{"formula": "trigonal MgSc2S3", "sg": "P-3m1, trigonal", "xc": "DFT (r2SCAN)", "bulk modulus [GPa]": 95}